Simulation summary

BiLiCl₄, freestanding sheet, -1.5% biaxial strain in its plane
functional: HSE06@PBE
CBM depth below vacuum: 4.3 eV

ScTeCl, freestanding sheet, on the lattice of GaTeCl
functional: HSE06
CBM depth below vacuum: 4.9 eV

ordered Sn₀.₅Ge₀.₅S, freestanding sheet, -1.5% uniaxial strain in its plane, at right angles to a shortest lattice vector
functional: LDA
CBM depth below vacuum: 4.1 eV

LiBr, freestanding sheet
functional: HSE06
CBM depth below vacuum: 1.6 eV

Pt₃SSe₅, freestanding sheet, on the lattice of Sn3SSe5
functional: HSE06
remark: doubtful
CBM depth below vacuum: 4.6 eV

BiSb3S3Te3, sheet
functional: HSE06
remark: doubtful
CBM depth below vacuum: 4.1 eV

YI₃, freestanding sheet
functional: PW91
CBM depth below vacuum: 3.4 eV

BiSbS₃, freestanding sheet
functional: PBEsol
CBM depth below vacuum: 5.2 eV

P₂Se₃, freestanding sheet, +2% uniaxial strain in its plane, at right angles to a shortest lattice vector
functional: PBE
CBM depth below vacuum: 3.6 eV

Sn₂ZrS₅Se, freestanding sheet
functional: PBE
CBM depth below vacuum: 5.8 eV

ordered In₀.₅Ga₀.₅Se, freestanding sheet, -0.75% biaxial strain in its plane
functional: PBE
remark: doubtful
CBM depth below vacuum: 4.5 eV

SnPtSe4, sheet
functional: PBE
CBM depth below vacuum: 4.7 eV